Formula  Symmetry  Theory  Im ε_inter at ħω = 3 eV  Im ε_inter at ħω = 5 eV
YScRuPd  F-43m  r²SCAN  9.4  8.2